Task: estimate the PBEsol result for the neutral Sn vacancy in trigonal Sr3PdSn3Bi2 in #157 (27-atom simulation cell, with respect to the elemental phases).
Answer: ΔEf 0.85 eV